{"compound": "tetragonal Mg2Rh5ZnSi2", "space_group": "P4/mbm", "method": "r²SCAN", "electronic DOS at the Fermi energy [per eV per atom]": 0.27}
{"compound": "tetragonal CaMg9Rh2", "space_group": "I4_1/amd", "method": "r²SCAN", "electronic DOS at the Fermi energy [per eV per atom]": 0.42}
{"compound": "tetragonal CrFe2Ir", "space_group": "I-4m2", "method": "r²SCAN", "electronic DOS at the Fermi energy [per eV per atom]": 0.58}
{"compound": "Rh4IrPt4", "space_group": "I4/mmm", "method": "r²SCAN", "electronic DOS at the Fermi energy [per eV per atom]": 1.58}
{"compound": "tetragonal Ti4Ag3", "space_group": "I4/mmm", "method": "r²SCAN", "electronic DOS at the Fermi energy [per eV per atom]": 0.51}
{"compound": "orthorhombic Rb2CrSe3", "space_group": "Cmcm", "method": "r²SCAN+rVV10", "electronic DOS at the Fermi energy [per eV per atom]": 0.39}
{"compound": "tetragonal CrFePd14", "space_group": "P4/mmm", "method": "r²SCAN", "electronic DOS at the Fermi energy [per eV per atom]": 1.07}
{"compound": "tetragonal TbCr2Si2", "space_group": "I4/mmm", "method": "r²SCAN", "electronic DOS at the Fermi energy [per eV per atom]": 0.42}
{"compound": "orthorhombic EuNi2P4", "space_group": "Fddd", "method": "r²SCAN", "electronic DOS at the Fermi energy [per eV per atom]": 0.41}
{"compound": "orthorhombic TaNbSi", "space_group": "Fmmm", "method": "r²SCAN", "electronic DOS at the Fermi energy [per eV per atom]": 0.52}
{"compound": "orthorhombic Mg3Ni4As4", "space_group": "Immm", "method": "r²SCAN", "electronic DOS at the Fermi energy [per eV per atom]": 0.43}
{"compound": "BaCaCuGe3", "space_group": "Fmmm", "method": "r²SCAN", "electronic DOS at the Fermi energy [per eV per atom]": 0.15}